Computed values

ordered Si0.5Ge0.25Sn0.25 [R3m], antimony on the tin site (Sb_Sn), 1 in 7 | DFT (PBE) | energy of substitution: 0.42 eV
Ti1 W1 [Cmmm], manganese on the titanium site (Mn_Ti), 1 in 16 | MACE-MPA-0 (machine-learned potential) | energy of substitution: -0.29 eV
ordered RbBr0.5I0.5 [P4/mmm], sulfur on the iodine site (S_I), 1 in 8 | PW91 | energy of substitution: 2.67 eV
B1 sodium fluoride, mercury on the sodium site (Hg_Na), 1 in 16 | DFT (PBEsol) | energy of substitution: 4.60 eV
Sb2TeSe [P3m1], Cl substituting for Se (site 1 of 3), 1 in 12 | DFT-LDA (remark: doubtful: it includes the strain energy of another functional's geometry) | energy of substitution: -0.03 eV
calcium disilicide [C2/m], yttrium on the calcium site (Y_Ca), 1 in 12 | DFT-LDA | energy of substitution: -0.31 eV
metallic silver [Fm-3m], substitutional mercury atom (Hg_Ag), 1 in 27 | PET-OMat-S (machine-learned potential) | energy of substitution: 0.05 eV
Ba6 Bi1 N2 Sb1 [P-6m2], oxygen on the nitrogen site (O_N), 1 in 6 | MACE-MPA-0 (machine-learned potential) | energy of substitution: -4.19 eV
In5GaN4As2 [P31m], Se substituting for As, 1 in 6 | PBEsol+D3 (remark: doubtful: it includes the strain energy of another functional's geometry) | energy of substitution: -0.81 eV
Au1 Fe1 Pd6 [P4/mmm], zinc on the gold site (Zn_Au), 1 in 4 | DFT (PBE) | energy of substitution: -0.98 eV
molybdenum [Im-3m], substitutional manganese atom (Mn_Mo), 1 in 32 | DFT (PBE) (remark: doubtful) | energy of substitution: 0.39 eV
Co1 Fe1 Si4 [R-3m], gallium on the iron site (Ga_Fe), 1 in 4 | MACE-MPA-0 (machine-learned potential) | energy of substitution: 2.20 eV
Ba1 O3 Ta1 [Pm-3m], strontium on the barium site (Sr_Ba), 1 in 8 | DFT (PBEsol) (remark: doubtful: it includes the strain energy of another functional's geometry) | energy of substitution: 0.13 eV
ordered Ge1.5Si1.5N4 [Imm2], boron on the silicon site (B_Si) (6-fold site), 1 in 6 | DFT (PBE) | energy of substitution: 2.95 eV
C1 Hf4 N2 [I-4m2], tin on the hafnium site (Sn_Hf) (4-fold site), 1 in 20 | r2SCAN+D3(BJ)-ATM | energy of substitution: 3.85 eV
Al1 Mg1 O4 Sc1 [R3m], zinc on the aluminum site (Zn_Al), 1 in 4 | DFT (PBE) | energy of substitution: 5.50 eV
Sc2AlN3 [Immm], Pb substituting for Sc, 1 in 10 | PET-OMAD-S (machine-learned potential) | energy of substitution: 7.47 eV
rock-salt lead sulphide, indium on the lead site (In_Pb), 1 in 16 | DFT-LDA (remark: doubtful: it includes the strain energy of another functional's geometry) | energy of substitution: 0.47 eV
C1 Ge5 Si6 [P3m1], vanadium on the silicon site (site 6 of 6), 1 in 18 | DFT (PBE) (remark: doubtful: it includes the strain energy of another functional's geometry) | energy of substitution: 2.45 eV
ordered Cs0.75Rb0.25F [Pm-3m], barium on the rubidium site (Ba_Rb), 1 in 4 | BLYP (remark: doubtful: it includes the strain energy of another functional's geometry) | energy of substitution: 0.05 eV
ordered Al1.5Ga0.5O3 [Cm], germanium on the gallium site (Ge_Ga), 1 in 4 | PBE+D3(BJ) (remark: doubtful: it includes the strain energy of another functional's geometry) | energy of substitution: 2.61 eV
TaMoSe4 [P-6m2], I substituting for Se (next to 3 Mo), 1 in 16 | rev-vdW-DF2 (remark: doubtful: it includes the strain energy of another functional's geometry) | energy of substitution: 0.91 eV
Cr2 P3 W1 [P-6m2], iron on the chromium site (Fe_Cr), 1 in 8 | DFT (PBEsol) | energy of substitution: 0.49 eV
fluorite calcium difluoride, oxygen on the fluorine site (O_F), 1 in 16 | optB88-vdW | energy of substitution: 4.48 eV
Al1 Ge2 Sb1 Te5 [P3m1], zinc on the aluminum site (Zn_Al), 1 in 4 | DFT (PBEsol) (remark: doubtful: it includes the strain energy of another functional's geometry) | energy of substitution: 0.57 eV
Ag3 Sn2 Zn3 [Pmm2], aluminum on the tin site (Al_Sn) (site 2 of 2), 1 in 8 | r2SCAN meta-GGA (remark: doubtful) | energy of substitution: -0.32 eV
chalcopyrite magnesium silicon arsenide [I-42d], sulfur on the arsenic site (S_As), 1 in 16 | rSCAN (remark: doubtful: it includes the strain energy of another functional's geometry) | energy of substitution: 0.28 eV
sodium lutetium sulfide [R-3m], potassium on the sodium site (K_Na), 1 in 7 | r2SCAN+SOC | energy of substitution: 0.15 eV
Co3NiGeSi3 [R3], Cu substituting for Ge, 1 in 4 | vdW-DF-cx (remark: doubtful: it includes the strain energy of another functional's geometry) | energy of substitution: -0.14 eV
InGaN2 [R3m], Sn substituting for In, 1 in 7 | DFT (PBEsol) | energy of substitution: 0.35 eV
Ga1 Se1 Te1 Tl1 [P-6m2], antimony on the tellurium site (Sb_Te), 1 in 8 | PBE+D3(BJ) | energy of substitution: 0.99 eV
Laves phase CsBi2 [Fd-3m], antimony on the bismuth site (Sb_Bi), 1 in 16 | rev-vdW-DF2 (remark: doubtful: it includes the strain energy of another functional's geometry) | energy of substitution: 0.07 eV